Calculated properties

[r²SCAN] Mo₆Ta₄TiZr in C2/m, monoclinic: density ρ = 11.88 g/cm3, average nearest-neighbor distance = 2.774 Å, unit-cell edge length a = 9.103 Å, lattice constant b = 6.435 Å, c = 7.237 Å, conventional unit cell angle β = 108.4 deg
[PET-OMat-S (machine-learned potential)] AlB₂N₃ in P6₃mc, hexagonal, -1.5% equibiaxial strain in (0001): cell volume per atom = 7.3 Å3/atom